* (110) tetragonal In2PAs surface in P4/mmm, d_slab = 8.3 Å: DFT-r2SCAN average nearest-neighbor distance ⟨dNN⟩ 2.732 Å, z_max − z_min of the slab's atomic positions 5.881 Å, min. internuclear distance 2.636 Å
* (100) tetragonal Hg2SnSiAs4 surface in I-4, d_slab = 6.0 Å: DFT-r2SCAN average nearest-neighbor distance ⟨dNN⟩ 2.509 Å, z_max − z_min of the slab's atomic positions 5.987 Å, min. internuclear distance 2.388 Å
* Co2PdNi2, (10-11)-oriented film, film thickness ~9 Å, plane indexed on the ordered lattice, Ru replacing the outermost Pd atoms: DFT-PBEsol average nearest-neighbor distance ⟨dNN⟩ 2.408 Å, distance between the outermost atomic planes 7.937 Å, distance from a substituted site to the nearest host atom in the film 2.472 Å
* In3Al2Sb5 in R3m, (11-20) surface, 4.5 Å film: DFT-HSE06 average nearest-neighbor distance ⟨dNN⟩ 2.691 Å, z_max − z_min of the slab's atomic positions 3.051 Å, min. internuclear distance 2.617 Å
* (010) monoclinic CoTiRhSe4 surface in Cm, d_slab = 3.5 Å: DFT-r2SCAN average nearest-neighbor distance ⟨dNN⟩ 2.387 Å, z_max − z_min of the slab's atomic positions 2.549 Å, min. internuclear distance 2.377 Å
* (101) tetragonal K2OsO2Cl4 surface in I4/mmm, d_slab = 16.3 Å: DFT-HSE06 average nearest-neighbor distance ⟨dNN⟩ 2.286 Å, z_max − z_min of the slab's atomic positions 14.19 Å, min. internuclear distance 1.720 Å
* (001) orthorhombic CaNiSi2 surface in Cmcm, d_slab = 5.8 Å: DFT-r2SCAN average nearest-neighbor distance ⟨dNN⟩ 2.508 Å, z_max − z_min of the slab's atomic positions 4.142 Å, min. internuclear distance 2.267 Å
* (001) cubic Y3Fe4Ga4 surface in I-43m, d_slab = 3.6 Å: DFT-PBEsol average nearest-neighbor distance ⟨dNN⟩ 2.565 Å, z_max − z_min of the slab's atomic positions 2.824 Å, min. internuclear distance 2.245 Å
* LaCoNiP2, (100)-oriented film, roughly 8 Å in thickness, outermost La sites occupied by Gd: DFT-PBEsol average nearest-neighbor distance ⟨dNN⟩ 2.342 Å, distance between the outermost atomic planes 5.916 Å, distance from a substituted site to the nearest host atom in the film 2.934 Å
* (100) orthorhombic LiCaBi surface in Pnma, d_slab = 15.4 Å: DFT-HSE06 average nearest-neighbor distance ⟨dNN⟩ 2.913 Å, z_max − z_min of the slab's atomic positions 17.38 Å, min. internuclear distance 2.674 Å
* Cs5CuSb2 in R-3m, (11-20) surface, 9.5 Å film: DFT-r2SCAN average nearest-neighbor distance ⟨dNN⟩ 3.191 Å, z_max − z_min of the slab's atomic positions 7.407 Å, min. internuclear distance 2.497 Å
* (100) tetragonal FrCdP surface in P4/nmm, d_slab = 11.2 Å: DFT-HSE06 average nearest-neighbor distance ⟨dNN⟩ 2.957 Å, z_max − z_min of the slab's atomic positions 9.668 Å, min. internuclear distance 2.522 Å
* (0001) rhombohedral RhPt3Pd3 surface in R-3, d_slab = 9.0 Å: DFT-r2SCAN average nearest-neighbor distance ⟨dNN⟩ 2.724 Å, z_max − z_min of the slab's atomic positions 6.851 Å, min. internuclear distance 2.715 Å
* (101) tetragonal InGa2Sn surface in P4/nmm, d_slab = 8.2 Å: DFT-PBEsol average nearest-neighbor distance ⟨dNN⟩ 2.829 Å, z_max − z_min of the slab's atomic positions 6.913 Å, min. internuclear distance 2.721 Å
* (010) monoclinic GaAlS2Se surface in Cm, d_slab = 5.6 Å: DFT-HSE06 average nearest-neighbor distance ⟨dNN⟩ 2.213 Å, z_max − z_min of the slab's atomic positions 6.046 Å, min. internuclear distance 2.166 Å
* SrMgPt2Sn in I-4m2, (100) surface, 4.3 Å film: DFT-r2SCAN average nearest-neighbor distance ⟨dNN⟩ 2.709 Å, z_max − z_min of the slab's atomic positions 2.590 Å, min. internuclear distance 2.603 Å
* zinc-blende BePo in F-43m, (110) surface, 8.2 Å film: DFT-HSE06 average nearest-neighbor distance ⟨dNN⟩ 2.480 Å, z_max − z_min of the slab's atomic positions 6.572 Å, min. internuclear distance 2.460 Å
* V4Cr in R-3m, (10-11) surface, 6.9 Å film: DFT-r2SCAN average nearest-neighbor distance ⟨dNN⟩ 2.382 Å, z_max − z_min of the slab's atomic positions 5.763 Å, min. internuclear distance 2.278 Å
* (001) orthorhombic FeRh2Al8 surface in Immm, d_slab = 16.0 Å: DFT-r2SCAN (remark: not the ground state) average nearest-neighbor distance ⟨dNN⟩ 2.502 Å, z_max − z_min of the slab's atomic positions 14.73 Å, min. internuclear distance 2.404 Å
* (100) tetragonal CaY2O2 surface in I4/mmm, d_slab = 5.8 Å: DFT-r2SCAN average nearest-neighbor distance ⟨dNN⟩ 2.433 Å, z_max − z_min of the slab's atomic positions 3.779 Å, min. internuclear distance 2.152 Å
* (010) orthorhombic Ta5Cr surface in Cmmm, d_slab = 13.6 Å: DFT-r2SCAN average nearest-neighbor distance ⟨dNN⟩ 2.697 Å, z_max − z_min of the slab's atomic positions 11.38 Å, min. internuclear distance 2.587 Å
* YTi2Ga2 in I4/mmm, (100) surface, 6.0 Å film: DFT-r2SCAN average nearest-neighbor distance ⟨dNN⟩ 2.647 Å, z_max − z_min of the slab's atomic positions 3.946 Å, min. internuclear distance 2.461 Å
* rhombohedral Bi2S2Te in R-3m, 2D slab, 3L: HSE06+D3 average nearest-neighbor distance ⟨dNN⟩ 2.830 Å, distance between the outermost atomic planes 26.71 Å, mean layer spacing 9.868 Å
* Pd2Ni, (001)-oriented film, approximately 12 Å thick, {110} in cubic notation, with platinum replacing the outermost palladium: DFT-PBEsol average nearest-neighbor distance ⟨dNN⟩ 2.589 Å, distance between the outermost atomic planes 10.65 Å, distance from a substituted site to the nearest host atom in the film 2.564 Å
* (100) tetragonal Sc3InN4 surface in I4/mmm, d_slab = 4.5 Å: DFT-r2SCAN average nearest-neighbor distance ⟨dNN⟩ 2.170 Å, z_max − z_min of the slab's atomic positions 2.502 Å, min. internuclear distance 2.121 Å
* (0001) hexagonal Pt3Al2 surface in P63/mmc, d_slab = 6.5 Å: DFT-r2SCAN average nearest-neighbor distance ⟨dNN⟩ 2.521 Å, z_max − z_min of the slab's atomic positions 4.040 Å, min. internuclear distance 2.475 Å
* (001) monoclinic ScIrO4 surface in P21/c, d_slab = 10.5 Å: DFT-r2SCAN average nearest-neighbor distance ⟨dNN⟩ 1.939 Å, z_max − z_min of the slab's atomic positions 9.604 Å, min. internuclear distance 1.828 Å
* Tl4InI5 in Immm, (010) surface, 3.4 Å film: DFT-HSE06 average nearest-neighbor distance ⟨dNN⟩ 3.542 Å, z_max − z_min of the slab's atomic positions 0.000 Å, min. internuclear distance 3.518 Å
* monoclinic Bi3InSb2Te9 in Cm, 2D slab, 1 ML: r2SCAN+D3(BJ) average nearest-neighbor distance ⟨dNN⟩ 3.014 Å, distance between the outermost atomic planes 7.520 Å, unit-cell edge length a 4.320 Å, cell parameter along the b axis 22.39 Å
* (10-10) β-sodium azide surface, d_slab = 5.3 Å: DFT-HSE06 average nearest-neighbor distance ⟨dNN⟩ 1.444 Å, z_max − z_min of the slab's atomic positions 4.288 Å, min. internuclear distance 1.142 Å
* (010) monoclinic Sc4N2Se3 surface in C2/m, d_slab = 7.3 Å: DFT-HSE06 average nearest-neighbor distance ⟨dNN⟩ 2.201 Å, z_max − z_min of the slab's atomic positions 6.142 Å, min. internuclear distance 1.934 Å
* TiSn3S7Se in Pm, sheet, 2 layers: HSE06+D3 average nearest-neighbor distance ⟨dNN⟩ 2.514 Å, distance between the outermost atomic planes 9.207 Å, mean layer spacing 6.144 Å